{"formula": "Ho2Ni2In", "sg": "P4/mbm, No. 127", "xc": "r²SCAN", "Ni–Ni nearest-neighbor distance [Å]": 2.46, "d_NN(Ho–Ni) [Å]": 2.79, "d_NN(Ni–In) [Å]": 2.92}
{"formula": "GdMg2", "sg": "Fd-3m, No. 227", "xc": "r²SCAN", "Mg–Mg nearest-neighbor distance [Å]": 3.04, "d_NN(Gd–Mg) [Å]": 3.56}